Calculated properties

According to PBEsol ΔSCF on r²SCAN geometries, a Ta atom (bonded to 5 N at 2.06 to 2.38 Å; 2.1 Å from the defect's centre; in the electrode's outer plane) at an O vacancy (1.9 Å into the monoclinic HfO2(001) from the electrode's outer plane) in a stack of monoclinic HfO2(001) between TaN(001) electrodes (remark: atoms' shifts narrowly missed their lab check; one small model of the interface; the stack has a lower, rebuilt form; atoms move off their sites) has an offset of the solid's Fermi-referenced Ta 4f binding energy from the vacuum-referenced Ta 4f ionization energy of gaseous TaF5 of -11.58 eV, a Ta 4f XPS chemical shift from the mean line of the electrode interior in the defect-free stack of -0.07 eV, a tantalum 4f chemical shift excluding final-state screening, referred to the average photoemission line inside the electrode when the defect is not present of -0.11 eV and a core-hole relaxation part of the Ta 4f chemical shift with respect to the average line inside the electrode in the pristine structure of 0.04 eV. According to PBEsol ΔSCF on r²SCAN geometries, a Ta atom (bonded to 1 O at 1.77 Å and 5 N at 2.12 to 2.38 Å; bonded to the added O; in the electrode's outer plane) at interstitial O (2.0 Å into the amorphous Al2O3 from the electrode's outer plane) in a stack of amorphous Al2O3 between TaN(001) electrodes with 4.8 more O per nm² (remark: atoms' shifts narrowly missed their lab check; one small model of the interface; the stack has a lower, rebuilt form; includes a wider rearrangement of the stack; atoms move off their sites) has an offset of the solid's Fermi-referenced Ta 4f binding energy from the vacuum-referenced Ta 4f ionization energy of gaseous TaF5 of -10.63 eV, a Ta 4f XPS chemical shift from the mean line of the electrode interior in the defect-free stack of 0.65 eV, a tantalum 4f chemical shift excluding final-state screening, referred to the average photoemission line inside the electrode when the defect is not present of 0.33 eV and a core-hole relaxation part of the Ta 4f chemical shift with respect to the average line inside the electrode in the pristine structure of 0.32 eV.